DFT results

Compound  Space group  System  Theory  Valence band maximum below the vacuum level [eV]  experiment
zinc blende CdS  F-43m  (1 1 0) slab, slab thickness = 18.5 Å  r2SCAN  6.25  CdS (phase not stated): ionisation energy 6.7 eV (single crystal, (110) face, 1x1 surface)